DFT results

Crystal, Symmetry, Case, Theory, Remark, Result
AlSb, -, As in an interstitial position (As(i)), HSE06 hybrid DFT, a lower state may be missing; a charge may not be stable; this method missed its lab check on levels, full width at half maximum of the emission band at room temperature for electron capture at charge 0 0.23 eV
interstitial oxygen in amorphous indium gallium zinc oxide (In:Ga:Zn = 10:1:1), -, "at a site where it rests at charge 0 as a peroxide ion, with O bonded to In at 2.13 Å, In at 2.20 Å, and O bonded to In at 2.14 Å, In at 2.29 Å, In at 2.47 Å, Fermi level at the conduction band minimum, against ½O2", HSE06 hybrid DFT, "a learned potential made the glass; not checked against measurements, and a related check on crystals missed; one site in one model", energy required to form the defect in charge state 0 1.08 eV; energy required to form the defect in charge state -2 -0.42 eV
amorphous AlN, -, "reaction Al-N + NH3 → Al-NH2 + H-N of one molecule with one Al-N bond, at one 1.86 Å bond picked for a low product, with the attacked Al bonded to 4 N, and the leaving N to 4 Al at angles of 94°, 101° and 139° to the bond", r²SCAN on r²SCAN+rVV10 geometries, "barely checked against measurements; a learned potential made the glass; other bonds change too; probably about 0.2 eV too low, to judge by coupled cluster on molecules; the search is unsure in glasses with a metal; the attacked bond doesn't fully break; includes a lasting rearrangement of the glass", barrier height ΔE‡ relative to the infinitely separated molecule and glass 0.95 eV
bixbyite In2O3, -, "pair made of a C-for-O substitution and a F-for-O substitution (C(O)–F(O)), ground-state structure at each charge state q", HSE06 hybrid DFT, not checked against measurements, "shift of the defect formation energy on -1.5% hydrostatic volume change, q = -1, Fermi level pinned at the valence band maximum 175 meV; shift of the defect formation energy on +1.5% hydrostatic volume change, q = -1, Fermi level pinned at the valence band maximum -175 meV; formation energy shift for q = -1 at EF = EV under -2% in-plane biaxial strain on (001), energetically preferred orientation 163 meV; formation energy at -1% strain under [110] uniaxial stress relative to the unstrained crystal, charge state -1, energetically most favourable orientation, Fermi level at the valence band maximum 16 meV; formation energy at +1% strain under [110] uniaxial stress relative to the unstrained crystal, charge state -1, energetically most favourable orientation, Fermi level at the valence band maximum -58 meV"
dimerized Si(100)-(2×1) with one terminal Si-H bond per dimer atom, -, "etch step (*Si)2(*SiH)Si(CH3) + H2O(g) → (*Si)2Si(CH3)(OH) + *SiH2 (H2O breaking the Si-Si dimer bond), supercell cross-section 1.18 nm²", r²SCAN+rVV10, not checked against measurements, energy change on adsorption of the intact reactant (negative if bound) -0.21 eV; reaction energy from separated reactants to product -0.71 eV
pristine monoclinic HfO2(001), -, "etch step *HfBr + HBr(g) → *HfBr-Br + H (on 1 O) (HBr splitting its H-Br bond; once the site has reacted with 1 HBr), 1.06 nm^2 surface supercell", RPBE//r²SCAN+rVV10, "not checked against measurements; the surface is metastable, as it has a lower form", energy of adsorption before the reaction step (negative if bound) 0.07 eV; reaction energy from the separated reactants to the product -0.01 eV
gas-phase formation of SiCl3NHC(CH3)3 and H2 from SiHCl3 and (CH3)3CNH2 by protonolysis, -, -, CCSD(T)//ωB97X-D3(BJ), -, 298 K reaction enthalpy -65.9 kJ/mol
rutile TiO2–ZrO2 with (110) superlattice ordering, -, "cation planes per layer: 1/3, stress: 0, space group: Pm", HSE06 on r²SCAN+rVV10 geometries, not checked against measurements, theoretical energy gap 4.23 eV
"F-covered monoclinic ZrO2(-111), 18.0 F atoms/nm²", -, "ligand transfer F* + Sn(acac)2 → acac* + SnF(acac), which hands acac to a top Zr atom (originally bonded to 5 F and 3 O), 1.33 nm^2 surface supercell", r²SCAN+rVV10, "the saddle covers only part of the step; the starting site has a lower form; the surface is metastable, as it has a lower form", ZPVE correction to the activation barrier from the adsorbed state -0.01 eV; ZPVE correction to the saddle-point energy relative to isolated reactants -0.01 eV
"silanol-terminated SiO2(101) in the α-cristobalite structure, αOH = 4.9 OH/nm² (single silanols only)", -, "reaction O-Mo(NtBu)2(NMe2)* + O → O-Mo(NtBu)2(NMeCH2)* + OH (hydrogen abstraction by a radical; following O-H* + Mo(NtBu)2(NMe2)2 → O-Mo(NtBu)2(NMe2)* + HNMe2; the grafted Mo is bonded to one O of the surface), periodic surface cell, 1.63 nm²", RPBE//r²SCAN+rVV10, not checked against measurements, "reaction energy ΔE, separated reactants → separated products -0.57 eV; best-site reaction energy including product desorption, from separated reactants to separated products (best of the sites found) -0.81 eV"
the gas-phase dissociative ionization e⁻ + SnCl4(NH3) → SnCl4⁺ + NH3 + 2 e⁻, -, -, ωB97M-V//ωB97X-D3(BJ), not checked against measurements, 0 K thermochemical threshold energy 11.88 eV
short-circuited Rh(110)/Pca2_1-Hf0.5Zr0.5O2(001)/Rh(110) heterostructure, -, "monodomain ordered-alloy ferroelectric 8 cation layers thick, fcc Rh constrained to its in-plane lattice, abrupt interfaces, polarization with respect to Fm-3m fluorite", RPBE on r²SCAN+rVV10 geometries, not checked against measurements, out-of-plane E-field in the film (negative if depolarizing) 0.6 MV/cm
Ge–Sn bond cleavage in GeF3-SnH3 (a cluster model of GeSn) by HF2⁻ in aqueous solution, -, "with 3 extra explicit water molecules and 1 M etchant, via an associative route", ωB97M-V/SMD//B3LYP-D4, "this method missed its lab check; B3LYP-D4 and ωB97M-V disagree, so the saddle may be misplaced", ΔE‡_elec(gas) contribution to ΔG‡ (25 °C) -68.7 kJ/mol; contribution of implicit solvation to the free energy of activation at 25 °C 128.0 kJ/mol; ΔZPE‡ at 25 °C -0.6 kJ/mol; thermal enthalpy contribution to ΔG‡ at 25 °C -0.9 kJ/mol; -TΔS term in the Gibbs free energy barrier at 25 °C 57.3 kJ/mol
a-Al2O3 with a surface OH coverage of 7.2 per nm², -, "reaction [CH3O3S]* + MoCl5 → Cl* + [CH3O3S]MoCl4 at a full inhibitor layer of methanesulfonic acid (bound by MeSO3H + OH* → CH3SO3* + H2O; 3.6 per nm²), simulation cell cross-section 1.11 nm²", optB88-vdW//r²SCAN+rVV10, not checked against measurements; one patch of a glass that a learned potential made; the slab has a lower form, "overall reaction energy, separated reactants to separated products 0.80 eV"
amorphous InGaZnO_x (In/Ga/Zn molar ratio 2/1/2), -, "O atom (bonded to 1 In, 1 Ga and 1 Zn; 2.89 Å from the defect) at an O vacancy (charge 0; the missing O was bonded to 1 In, 1 Ga and 2 Zn; nearest metals Zn at 1.6 Å, Ga at 1.8 Å, Zn at 1.8 Å, In at 2.9 Å and Zn at 3.4 Å)", r2SCAN meta-GGA, such values missed their lab check; a learned potential made the glass, ¹⁷O quadrupole coupling constant (C_Q) 4.94 MHz; electric-field-gradient (EFG) asymmetry η 0.36
Ru(0001) (clean surface), -, "tricarbonyl(trimethylenemethane)ruthenium adsorbed on a full inhibitor layer of acetylacetone (enol) (bound by Hacac → C5H7O2* + ½ H2; 2.5 per nm²), 1.57 nm² periodic slab, gas held at 10 Pa", transition-state theory on r²SCAN+rVV10, not checked against measurements; with estimated vibrations, "log10(equilibrium coverage) of the molecularly adsorbed species at 250 °C, as a fraction of sites and with reactions neglected -8.6"
W(110) (clean surface), -, "(diisopropylamino)silane adsorbed, simulation cell cross-section 1.13 nm²", optB88-vdW//r²SCAN+rVV10, not checked against measurements, "energy of molecular adsorption, with negative values meaning bound -3.00 eV"
gaseous SeI4⁺, -, "doublet, rearranged, cation of: selenium tetraiodide", ωB97X-D3(BJ), -, zero point energy (ZPE) 0.068 eV; highest harmonic frequency ω_max 291 1/cm
dipolar dissociation (DD) channel e⁻ + Cu(NH2)2 → [NH2]⁻ + [Cu(NH2)]⁺ + e⁻ (gas phase), -, -, r²SCAN-D4//ωB97X-D3(BJ), not checked against measurements; the double hybrid and the other functionals disagree, 0 K thermochemical threshold energy 10.50 eV
gaseous RuCl3⁺, -, "triplet, cation of: ruthenium trichloride", ωB97X-D3(BJ), -, zero point energy (ZPE) 0.112 eV
an isolated pair of neutral Na and Cu atoms, -, "lowest electronic state found, relative to the separate atoms", scalar-relativistic ωB97M-V, not checked against measurements, pair interaction energy at an interatomic distance of 1 Å 49.50 eV; pair interaction energy at an interatomic distance of 1.1 Å 30.17 eV; pair interaction energy at an interatomic distance of 1.2 Å 18.64 eV; pair interaction energy at an interatomic distance of 1.3 Å 11.64 eV; pair interaction energy at an interatomic distance of 1.4 Å 7.271 eV; pair interaction energy at an interatomic distance of 1.5 Å 4.446 eV
a-Ga-Zn-O (cation ratio Ga:Zn = 2:1), -, "Zn atom (neighbours O at 1.92, 1.92 and 2.00 Å; nearest metal Ga at 2.62 Å; 4.79 Å from the defect) at an O vacancy holding one H (charge 0; as H on metal; the missing O was bonded to 2 Ga and 1 Zn; nearest metals Zn at 1.8 Å, Ga at 1.8 Å, Ga at 2.4 Å, Ga at 3.0 Å and Ga at 3.3 Å)", LAK on r²SCAN geometries, not checked against measurements; a learned potential made the glass; the isotropic part lacks core polarization; this form is never the stable one in HSE06, ⁶⁷Zn isotropic hyperfine parameter A_iso 115 MHz; smallest-magnitude principal value of the ⁶⁷Zn hyperfine tensor 104 MHz; intermediate-magnitude principal component of the zinc-67 hyperfine interaction 105 MHz; ⁶⁷Zn hyperfine principal value (largest in magnitude) 137 MHz
gas-phase dissociation AlBr3(SMe2)⁻ (in loosely held pieces) → AlBr3⁻ + Me2S, -, -, ωB97M-V//ωB97X-D3(BJ), not checked against measurements, 0 K dissociation energy 0.99 eV
SiCl2N(C(CH3)(NCH(CH3)2))(CH(CH3)2)* decomposition to SiCl2* and iPr-amd* on CoSi2(110) with Co/Si termination, -, "iPr-amd: N,N'-diisopropylacetamidinate", rev-vdW-DF2, -, stretched N-Si bond length in the TS geometry (bond breaking) 2.44 angstrom; magnitude of the imaginary frequency at the transition state in the rigid-slab approximation 135 1/cm; total net Bader charge of the adsorbed species in the TS geometry -0.41 e; ΔE_ZPE‡ for the forward reaction -0.04 eV
Ni2Si(102), "Pnma, No. 62", "outer planes as cut: Ni2/Ni/Ni/Si at depths of 0.0/0.5/0.9/1.1 Å, axes: 5.0 × 3.7 × 7.0 Å", r²SCAN+rVV10//rev-vdW-DF2, not checked against measurements, surface energy γ 2.48 J/m²
As replacing Si at the coincidence-lattice interface between Ru(0001) and Si-terminated CoSi2(111), -, "substituting on the most compressed Si site, one solute atom per 0.86 nm², matched at 7:13 surface cells, rotated by 5.2°, Ru strained by 2% and 2%", r2SCAN meta-GGA, "not checked against measurements; an idealized interface, with no sites tried inside the Ru", E_seg relative to a substitutional site in bulk CoSi2 (negative if bound) 0.16 eV
bare TiN(100), -, "reaction [C4H3S]* + MoO2Cl2 → Cl* + [C4H3S]MoO2Cl* at a full inhibitor layer of thiophene (bound by thiophene → C4H3S* + ½ H2; 3.9 per nm²), 1.78 nm² cell, gas at 10 Pa", transition-state theory on r²SCAN+rVV10, "not checked against measurements; its electronic state is in doubt; other bonds change too; the product can fall back, so it assumes a further step that takes 1 s; with estimated vibrations", "base-10 logarithm of the per-site net rate in s⁻¹ at 250 °C, assuming no competing reactions 4.2; base-10 logarithm of the per-site net rate in s⁻¹ at 400 °C, assuming no competing reactions 2.8; base-10 logarithm of the per-site net rate in s⁻¹ at 550 °C, assuming no competing reactions -0.2"
"Ge-doped, O-deficient polar orthorhombic Pca2_1 Hf0.5Zr0.5O2 with Ge on 6.25% of cation sites and uncompensated vacancies on 1.56% of O sites", -, "stress-free, single Hf15Zr15Ge2O63 special quasirandom structure, collective polarization reversal through the Pbcm intermediate with oxygen crossing the cation planes", r2SCAN meta-GGA, the same calculation in r2SCAN+rVV10 missed its lab check; real films switch at far lower fields, "Ec,int from the path's maximum slope, forward direction 16.1 MV/cm; homogeneous-switching coercive field from the path's steepest slope, backward 16.1 MV/cm"
gaseous WFCl2, -, name: dichlorofluorotungsten, binary-encounter-Bethe (BEB) theory on Hartree-Fock orbitals with an ωB97M-V threshold, not checked against measurements; Hartree-Fock's electronic state may differ from DFT's, peak electron-impact TICS 11.2 Å²; electron impact energy at maximum σ_ion 78 eV
"AlCl3 on p(2×2)-O/Ir(111), 0.25 ML O in fcc hollows", -, molecularly adsorbed at 0.98 per nm², vdW-DF2, -, shortest Al-O bond length between adsorbate and surface 1.83 angstrom
the transition state of the gas-phase reaction HCl + Si(OH)(OSiH3)3 → H2O + SiCl(OSiH3)3, -, singlet path; second reactant: a molecular model of a lone silanol; surface modeled: silica, ωB97X-D3(BJ), -, length of the breaking H–Cl bond 2.03 angstrom; H–Cl Mayer BO (bond being broken) 0.17; length of the breaking Si–O bond 1.82 angstrom; Si–O Mayer BO (bond being broken) 0.77; d(H–O) of the forming bond 1.00 angstrom; H–O Mayer bond order (forming bond) 0.82
Mo monomer on Ta(110) with a quarter of the first-layer atoms replaced by Zn, -, -, r²SCAN+rVV10, not checked against measurements; the added element's arrangement is assumed, hopping barrier along the easiest diffusion direction 1.251 eV; Ea for exchange with a surface atom 1.110 eV